Computed values

Crystal; System; Theory; Remark; Result
slab model of the antipolar orthorhombic Pbca Hf0.5Zr0.5O2 (001) surface (free-standing, 6 cation layers); indexed with a = 10.0 Å, b = 5.2 Å, c = 5.1 Å, alternating Hf/Zr layers, coverage of 2 H2O per 53 Å² surface cell on each side; r²SCAN+rVV10; "the same calculation in HSE06 missed its lab check; sensitive to the arrangement of H; the k-mesh can miss a band edge"; ionisation energy from the bulk band edge (mean of both faces) 6.48 eV
unsupported (110) nanosheet comprising 8 cationic layers of orthorhombic Pca21-HfO2; polar axis along c, 5 H2O adsorbed on each surface per 36 Å² cell; one-shot HSE06 on r²SCAN+rVV10 orbitals and geometries; "this method missed its lab check; some molecules are loosely bound and turn easily; sensitive to the arrangement of H; the k-mesh can miss a band edge"; "ionization energy (IE) from the bulk VBM to the higher of the two faces' vacuum levels 6.67 eV; IP (bulk VBM, lower-vacuum-level side) 6.48 eV"
free-standing (110) slab of cubic (Fm-3m) ZrO2 with 7 cation layers; unpassivated, symmetry enforced; r²SCAN+rVV10; "not checked against measurements; keeps its phase only while its symmetry is held; the k-mesh can miss a band edge"; "two-surface average ionization energy (IE) 5.12 eV; electron affinity χ (two-surface average) 1.75 eV; calculated energy band gap (counting any surface states) 3.37 eV"